Simulation summary

At the r2SCAN level, tetragonal LaPdPt$_2$ (space group #123) shows a D(E$_F$) with spin-orbit interaction of 0.35 per eV per atom.